Computed values

Calculations on a neutral missing Pb atom (site 1 of 2) in CsTlPb$_{2}$F$_{6}$ in R3 (30-atom cell, from the pure elements) with AM05 yield a formation energy of 4.2 eV.
With DFT-LDA, we obtain for a neutral H interstitial in α-TiCl$_{3}$ in R$\bar{3}$ (32-atom cell, Ti-rich) (remark: doubtful: it includes the strain energy of another functional's geometry) a formation energy of 0.3 eV.
With PBEsol+D3, we obtain for a neutral missing P atom (next to 1 Al and 3 Ga) in ordered Ga$_{0.5}$Al$_{0.5}$P in R3m (32-atom cell, from the pure elements) (remark: doubtful: it includes the strain energy of another functional's geometry) a formation energy of 3.4 eV.
Calculations on a neutral Si self-interstitial in ordered PdPtGe$_{0.5}$Si$_{1.5}$ in Pm (32-atom cell, from the pure elements) with GGA-PBE yield a formation energy of 2.9 eV.
With r²SCAN, we obtain for a neutral missing Ge atom in rhombohedral perovskite CsGeI$_{3}$ (45-atom cell, from the pure elements) a formation energy of 1.2 eV.
Calculations on a neutral missing Co atom in Nb$_{4}$CoP in P4/mcc (24-atom cell, from the pure elements) with r²SCAN (remark: doubtful: it includes the strain energy of another functional's geometry) yield a formation energy of 2.5 eV.
With GGA-PBEsol, we obtain for a neutral missing N atom (next to 6 Ti) in ordered Zr$_{0.25}$Ti$_{0.75}$N in Pm$\bar{3}$m (32-atom cell, from the pure elements) a formation energy of 2.6 eV.
Calculations on a neutral B interstitial in B20 CoSi in P2$_{1}$3 (32-atom cell, Si-rich) with DFT-LDA (remark: doubtful: it includes the strain energy of another functional's geometry) yield a formation energy of 2.9 eV.